First-principles data

Task: estimate the LAK on r2SCAN geometries result for InGaZnO4 (R3m) with Al on 25% of the Zn sites (3.1×10²¹ cm⁻³) (crystal with Ga and Zn in separate layers, periodic array of neutral dopants, at the undoped r2SCAN lattice, no spin-orbit coupling) (remark: not checked against measurements).
Answer: Fermi energy referenced to the CBM (RBA, dopant-free host, same electron density) 1.952 eV and D(E$_F$) for rigid bands of the pure host at matched electron density 3.4e+21 per eV per cm³